Computed values

At the PET-MAD-S 1.6 (machine-learned potential) level, hexagonal SnV3C2 in No. 194 shows a ΔHf of -0.49 eV atom⁻¹.
At the mBEEF level, tetragonal GaCdIr2 in No. 123 shows a DOS within ~0.2 eV of EF of 0.352 states/eV per atom and a mean carrier speed at the Fermi energy of 7.071 10⁵ m/s.
According to LDA, C54 TiGe2 (+2% biaxial strain in the (100) plane, other dimensions held) (remark: without LO-TO splitting) has a maximum zone-center phonon frequency (no LO-TO splitting) of 291 cm-1.
According to PET-OMat-S (machine-learned potential), monoclinic SnPb2MgTe4 in No. 12 has a volume of 32.6 Å³ per atom.
According to PBEsol+DMFT, cubic Ni7Au in No. 225 has a maximum dynamically screened moment of a d shell in the paramagnetic state of 0.409 Bohr magnetons, a largest equal-time local magnetic moment of any d shell of 1.044 Bohr magnetons and an effective mass enhancement of 2.548.
At the PBEsol level, LiInO2 in R-3m shows an effective mass of electrons of 0.32 m0.
According to r2SCAN, tetragonal AlW in No. 123 (on the lattice of TiAl) has an average nearest-neighbor distance of 2.814 angstrom and an avg. NN distance at the W site (12 neighbors) of 2.832 angstrom.
According to r2SCAN, orthorhombic OsNb11 in No. 71 (at 3 GPa) has a volume of 17.3 Å³ per atom.
According to vdW-DF2, Ca3Te2Se in Immm has a hole effective mass (harmonic mean over directions) of 0.378 m0.
At the PBEsol level, tetragonal ZnAuZr2 in No. 123 shows a direction-averaged resistivity scaling figure of merit (ρ0λ) of 9.533 10⁻¹⁶ Ω m², a ρ0λ within the basal plane of 8.502 10⁻¹⁶ Ω m², a ρλ product along [001] of 12.59 10⁻¹⁶ Ω m² and a ν (Hill average) of 0.378.
At the MACE-MPA-0 (machine-learned potential) level, rhombohedral Zn4Mn2MgO7 in No. 160 (remark: not the ground state; without LO-TO splitting) shows a maximum zone-center phonon frequency (no LO-TO splitting) of 517 cm-1.
According to PBEsol, BeCu2SiTe4 in I-42m (remark: without LO-TO splitting) has a maximum zone-center phonon frequency (no LO-TO splitting) of 470 cm-1.